First-principles data

Formula, Space group, experiment, Functional, Shear modulus [GPa], Young's modulus [GPa]
Ga7 Li2, "R3m, #160", -, r²SCAN, 44, 105
Cs1 O6 Sb1 Te1, "Imma, #74", -, r²SCAN, 90, 220
Nb2 Ta3, "I4/mmm, #139", -, r²SCAN, 49, 136
Al2 Cu2 S3 Se1, "C2, #5", -, r²SCAN, 36, 95
Er3 Ga1 S6, "Cmc21, #36", -, r²SCAN, 35, 91
quartz-type BPO4, P3121, -, r²SCAN, 89, 203
Ag1 Sc1 Sn2, "P4/mmm, #123", -, r²SCAN, 20, 55
Mn1 Mo1 O6 Te1, "P21212, #18", -, r²SCAN+U+rVV10, 32, 83
B2 Er2 Na2 O10 Te1, "P21/c, #14", -, r²SCAN, 51, 133
Ca2 Cu1 In3, "P3m1, #156", -, r²SCAN, 28, 71
cobaltite (CoAsS), -, -, r²SCAN, 120, 282
Fe1 Ga1 Mn1 O4, "Imma, #74", -, r²SCAN+U, 66, 177
Cu2 Li1 Si1, "Fm-3m, #225", -, r²SCAN, 64, 162
P2 Pd1 Rb2, "Cmcm, #63", -, r²SCAN, 12, 31
Al1 S1 Y2, "Cmcm, #63", -, r²SCAN, 33, 87
Au3 Cd4 K1, "P4/mmm, #123", -, r²SCAN, 9, 27
SnSbTe3, P21/m, -, r²SCAN+rVV10, 11, 30
Ba3 O2, "I41md, #109", -, r²SCAN, 7, 19
Ag1 Ga1 S3 Zn1, "C2221, #20", -, r²SCAN, 26, 69
kravtsovite (PdAg2S), -, -, GGA-PBEsol, 20, 57
Cd1 Mg1 Zr2, "P4mm, #99", -, r²SCAN, 34, 89
Al4 Ca1 Mg8, "I4/mmm, #139", -, r²SCAN, 29, 72
Heusler Co2NbSn, -, -, r²SCAN, 86, 223
HfNiSn half-Heusler, -, "shear modulus = 65.9 GPa (half-Heusler, isotropic polycrystal, printed as c44, RUS), Young's modulus = 161.1 GPa (half-Heusler, polycrystal, RUS)", r²SCAN, 86, 215